Simulation summary

| Compound | Symmetry | Case | Functional | Remark | Result |
|---|---|---|---|---|---|
| orthorhombic PbSn2Zn3Co6 | No. 71 | - | vdW-DF | - | density of electronic states g(E) within roughly 0.4 eV on either side of the Fermi level 0.723 states/eV per atom; spin polarization ratio near the Fermi energy 4.86 %; largest local magnetic moment (spin contribution) 0.312 μB |
| monoclinic AgTa5 | No. 10 | - | BEEF-vdW | - | density of electronic states g(E) within roughly 0.4 eV on either side of the Fermi level 1.053 states/eV per atom |
| trigonal SnCdSe | No. 156 | - | DFT (LDA) | - | density of electronic states g(E) within roughly 0.4 eV on either side of the Fermi level 0.351 states/eV per atom |
| cubic Sn5Ni4Ge3 | No. 215 | - | r²SCAN+SOC | doubtful | density of electronic states g(E) within roughly 0.4 eV on either side of the Fermi level 0.340 states/eV per atom |
| TaTi3V2Cu2 | Pmm2 | - | DFT-PBEsol | - | density of electronic states g(E) within roughly 0.4 eV on either side of the Fermi level 0.997 states/eV per atom; maximum zone-centre phonon frequency ω_max of the modelled cell 351.2 1/cm; excess enthalpy over a mechanical mixture of P42/mmc Ti2VCu and P42/mmc Ta2VCu -17.02 meV per atom |
| monoclinic Nb3TaB2C2 | No. 8 | - | SCAN | - | density of electronic states g(E) within roughly 0.4 eV on either side of the Fermi level 0.346 states/eV per atom |
| A15 Ti3Ir | Pm-3n | - | WC | - | density of electronic states g(E) within roughly 0.4 eV on either side of the Fermi level 1.347 states/eV per atom |
| Pt4S3Se5 | P3m1 | +2% biaxial strain in the (0001) plane | r²SCAN+D3(BJ) | - | density of electronic states g(E) within roughly 0.4 eV on either side of the Fermi level 0.212 states/eV per atom; energy difference ΔE with respect to the unstrained lattice 9.184 meV per atom; avg. in-plane stress (+ = tension) 3.667 GPa |
| monoclinic Pb2GeSiS8 | No. 12 | - | SCAN+rVV10 | - | density of electronic states g(E) within roughly 0.4 eV on either side of the Fermi level 0.338 states/eV per atom |
| HfZr3Pd6Ag2 | I4mm | - | HSEsol | - | density of electronic states g(E) within roughly 0.4 eV on either side of the Fermi level 0.312 states/eV per atom; excess enthalpy over a mechanical mixture of P4mm Hf2Pd3Ag and P4mm Zr2Pd3Ag -0.817 meV per atom |
| CaIn4BiSb | Cm | - | DFT-r2SCAN | doubtful: it relaxed to a cell whose proportions differ from the given one's by over 8% | density of electronic states g(E) within roughly 0.4 eV on either side of the Fermi level 0.468 states/eV per atom; arithmetic mean of the Voigt and Reuss shear moduli 10.05 GPa; VRH Young's modulus 27.56 GPa; maximum zone-centre phonon frequency ω_max of the modelled cell 172.5 1/cm; excess enthalpy over a mechanical mixture of C2/m CaIn4Bi2 and C2/m CaIn4Sb2 3.406 meV per atom; ν (Hill average) 0.372 |
| tetragonal AgPt2Sc | No. 123 | - | DFT (LDA) | - | density of electronic states g(E) within roughly 0.4 eV on either side of the Fermi level 0.196 states/eV per atom |
| tetragonal In2La4CaSrN2 | No. 139 | - | v2-sregTM | - | density of electronic states g(E) within roughly 0.4 eV on either side of the Fermi level 0.553 states/eV per atom |
| cubic Mn | No. 223 | - | LAK | - | density of electronic states g(E) within roughly 0.4 eV on either side of the Fermi level 1.508 states/eV per atom |
| LaHgHfP3 | P21/m | on the lattice of LaHgHfAs3 | DFT-PBEsol | - | density of electronic states g(E) within roughly 0.4 eV on either side of the Fermi level 0.235 states/eV per atom |
| B20 PtAl | P213 | - | rVV10 | - | density of electronic states g(E) within roughly 0.4 eV on either side of the Fermi level 0.239 states/eV per atom |